Calculated properties

crystal & space group & system & theory & result \\
\hline
magnesium zinc arsenide Mg$_2$ZnAs$_2$ & P3m1, No. 156 & (0001)-plane biaxial strain: -2.25%, cell clamped out of plane & HSE06 hybrid DFT & calculated smallest direct gap 1.814 eV \\
PtNi$_4$Al$_5$ intermetallic & P4/mmm, No. 123 & - & r2SCAN meta-GGA & formation energy -0.74 eV per atom \\